Simulation summary

bismuth magnesium fluoride Bi2MgF12 [P-1] by r2SCAN+rVV10 => χ (monolayer) 7.55 eV, layer thickness between outermost atomic planes 7.62 Å, bulk layer spacing d 8.17 Å, closest atomic contact between neighboring layers 2.75 Å
Ag2TeCl6 [R-3] by r2SCAN+rVV10 => χ (monolayer) 4.32 eV, layer thickness between outermost atomic planes 2.93 Å, single-layer strain on separation from the parent crystal 0.3 %, bulk layer spacing d 5.69 Å, closest atomic contact between neighboring layers 3.55 Å
PbO [Aem2] by r2SCAN+rVV10 => χ (monolayer) 2.16 eV, layer thickness between outermost atomic planes 2.77 Å, single-layer strain on separation from the parent crystal 0.0 %, bulk layer spacing d 6.06 Å, closest atomic contact between neighboring layers 3.87 Å
magnesium titanium iodide MgTiI4 [P2/m] by r2SCAN+U+rVV10 => χ (monolayer) 3.23 eV, layer thickness between outermost atomic planes 3.32 Å, single-layer strain on separation from the parent crystal 0.0 %, bulk layer spacing d 6.85 Å, closest atomic contact between neighboring layers 4.26 Å
yttrium neptunium bromide YNpBr6 [C2] by r2SCAN+rVV10 => χ (monolayer) 3.91 eV, single-layer total magnetization 4 μB per formula unit, layer thickness between outermost atomic planes 3.26 Å, bulk layer spacing d 6.33 Å, closest atomic contact between neighboring layers 3.84 Å
Np3O8F2 [P-1] by r2SCAN+rVV10 => χ (monolayer) 6.43 eV, single-layer total magnetization 1 μB per formula unit, layer thickness between outermost atomic planes 5.99 Å, bulk layer spacing d 5.77 Å, closest atomic contact between neighboring layers 2.83 Å
Zn(HSeO3)2·2H2O [P21/c] by r2SCAN+rVV10 => χ (monolayer) 2.04 eV, layer thickness between outermost atomic planes 5.10 Å, bulk layer spacing d 6.07 Å, closest atomic contact between neighboring layers 1.73 Å
MgAs2Te4 [R-3m] by r2SCAN+rVV10 => χ (monolayer) 4.12 eV, layer thickness between outermost atomic planes 10.27 Å, single-layer strain on separation from the parent crystal -0.3 %, bulk layer spacing d 13.38 Å, closest atomic contact between neighboring layers 3.93 Å
YTeI [Pmmn] by r2SCAN+rVV10 => χ (monolayer) 4.05 eV, layer thickness between outermost atomic planes 6.63 Å, bulk layer spacing d 8.65 Å, closest atomic contact between neighboring layers 4.27 Å
Sn2Bi2Te2S3 [P-3m1] by r2SCAN+rVV10 => χ (monolayer) 4.50 eV, layer thickness between outermost atomic planes 13.64 Å, single-layer strain on separation from the parent crystal 0.0 %, bulk layer spacing d 16.81 Å, closest atomic contact between neighboring layers 3.99 Å
Nd2(C3H2O6)3·6H2O [R32] by r2SCAN+rVV10 (remark: 4f levels left out) => χ (monolayer) 1.85 eV, layer thickness between outermost atomic planes 7.18 Å, single-layer strain on separation from the parent crystal -4.1 %, bulk layer spacing d 6.89 Å, closest atomic contact between neighboring layers 1.69 Å
UHI2 [R3m] by r2SCAN+rVV10 => χ (monolayer) 3.36 eV, layer thickness between outermost atomic planes 4.35 Å, single-layer strain on separation from the parent crystal 0.0 %, bulk layer spacing d 7.79 Å, closest atomic contact between neighboring layers 4.16 Å
platinum disulfide [P63mc] by r2SCAN+rVV10 => χ (monolayer) 4.62 eV, layer thickness between outermost atomic planes 2.49 Å, single-layer strain on separation from the parent crystal -0.4 %, bulk layer spacing d 5.35 Å, closest atomic contact between neighboring layers 3.52 Å
AgTlTeO3 [Iba2] by r2SCAN+rVV10 => χ (monolayer) 2.31 eV, layer thickness between outermost atomic planes 4.57 Å, bulk layer spacing d 7.44 Å, closest atomic contact between neighboring layers 3.00 Å
chromium silicon telluride [R-3] by r2SCAN+rVV10 => χ (monolayer) 4.43 eV, single-layer total magnetization 3 μB per formula unit, layer thickness between outermost atomic planes 3.46 Å, single-layer strain on separation from the parent crystal -0.3 %, bulk layer spacing d 6.95 Å, closest atomic contact between neighboring layers 4.14 Å
U(HPO3)2 [P-3m1] by r2SCAN+rVV10 => χ (monolayer) 3.13 eV, layer thickness between outermost atomic planes 6.19 Å, single-layer strain on separation from the parent crystal -0.6 %, bulk layer spacing d 5.17 Å, closest atomic contact between neighboring layers 2.99 Å
Sc2S3 [P-3m1] by r2SCAN+rVV10 => χ (monolayer) 5.03 eV, layer thickness between outermost atomic planes 5.83 Å, single-layer strain on separation from the parent crystal 0.0 %, bulk layer spacing d 8.99 Å, closest atomic contact between neighboring layers 3.83 Å
bismuthyl nitrate [Pcca] by r2SCAN+rVV10 => χ (monolayer) 5.48 eV, layer thickness between outermost atomic planes 9.21 Å, single-layer strain on separation from the parent crystal -1.0 %, bulk layer spacing d 9.22 Å, closest atomic contact between neighboring layers 2.82 Å
NbO2I [Pnma] by r2SCAN+rVV10 => χ (monolayer) 4.78 eV, layer thickness between outermost atomic planes 7.33 Å, single-layer strain on separation from the parent crystal 0.0 %, bulk layer spacing d 10.48 Å, closest atomic contact between neighboring layers 4.16 Å
ZrNAt [Pmmn] by r2SCAN+rVV10 => χ (monolayer) 4.26 eV, layer thickness between outermost atomic planes 6.47 Å, single-layer strain on separation from the parent crystal 0.0 %, bulk layer spacing d 9.71 Å, closest atomic contact between neighboring layers 4.28 Å
BaCaSbI [R-3m] by r2SCAN+rVV10 => χ (monolayer) 3.60 eV, layer thickness between outermost atomic planes 11.89 Å, single-layer strain on separation from the parent crystal -1.2 %, bulk layer spacing d 14.41 Å, closest atomic contact between neighboring layers 4.13 Å
Sn2Sb2Te4S [P-3m1] by r2SCAN+rVV10 => χ (monolayer) 4.19 eV, layer thickness between outermost atomic planes 14.33 Å, single-layer strain on separation from the parent crystal -0.3 %, bulk layer spacing d 17.28 Å, closest atomic contact between neighboring layers 3.88 Å
Zn3Te2O6Cl2 [C2/m] by r2SCAN+rVV10 => χ (monolayer) 2.61 eV, layer thickness between outermost atomic planes 4.86 Å, bulk layer spacing d 7.30 Å, closest atomic contact between neighboring layers 3.47 Å
AgAuF4 [C2/c] by r2SCAN+rVV10 => χ (monolayer) 5.55 eV, layer thickness between outermost atomic planes 2.06 Å, bulk layer spacing d 3.33 Å, closest atomic contact between neighboring layers 2.66 Å
HgIn2Se3 [C2/m] by r2SCAN+rVV10 => χ (monolayer) 3.85 eV, layer thickness between outermost atomic planes 6.10 Å, bulk layer spacing d 8.86 Å, closest atomic contact between neighboring layers 3.72 Å
Nb2SiTe4 [P21/c] by r2SCAN+rVV10 => χ (monolayer) 4.24 eV, layer thickness between outermost atomic planes 3.76 Å, bulk layer spacing d 7.18 Å, closest atomic contact between neighboring layers 3.90 Å
Bi2Sr3Te2S4 [R-3m] by r2SCAN+rVV10 => χ (monolayer) 4.07 eV, layer thickness between outermost atomic planes 17.44 Å, single-layer strain on separation from the parent crystal 0.0 %, bulk layer spacing d 20.62 Å, closest atomic contact between neighboring layers 4.02 Å
Mn3PtO8 [R-3m] by r2SCAN+U+rVV10 => χ (monolayer) 6.18 eV, single-layer total magnetization 9 μB per formula unit, layer thickness between outermost atomic planes 1.93 Å, single-layer strain on separation from the parent crystal -0.3 %, bulk layer spacing d 4.37 Å, closest atomic contact between neighboring layers 2.95 Å
iridium diselenide [P-1] by r2SCAN+rVV10 => χ (monolayer) 4.58 eV, layer thickness between outermost atomic planes 2.96 Å, bulk layer spacing d 5.87 Å, closest atomic contact between neighboring layers 3.65 Å
C14H14Br2N4Pb [P2/c] by r2SCAN+rVV10 => χ (monolayer) 3.57 eV, layer thickness between outermost atomic planes 5.61 Å, bulk layer spacing d 6.74 Å, closest atomic contact between neighboring layers 2.75 Å
InTeO3Cl [P21/c] by r2SCAN+rVV10 => χ (monolayer) 3.34 eV, layer thickness between outermost atomic planes 6.60 Å, bulk layer spacing d 8.03 Å, closest atomic contact between neighboring layers 3.46 Å
SrPd2F6 [C2/m] by r2SCAN+rVV10 => χ (monolayer) 6.12 eV, layer thickness between outermost atomic planes 3.08 Å, bulk layer spacing d 5.46 Å, closest atomic contact between neighboring layers 2.90 Å